{"compound": "La:Hf₀.₅Zr₀.₅O₂ in the antipolar Pbca phase, 12.5 cation% La, with compensating V_O on 3.12% of O sites", "system": "epitaxially strained to the (111) plane of the polar phase at 0% biaxial strain, in its own lowest-energy orientation, single Hf₁₄Zr₁₄La₄O₆₂ SQS", "method": "r2SCAN+rVV10", "mean Bader charge of La [e]": 2.15, "mean Bader charge of Hf [e]": 2.72, "mean Bader charge of Zr [e]": 2.67, "mean Bader charge of O [e]": -1.36}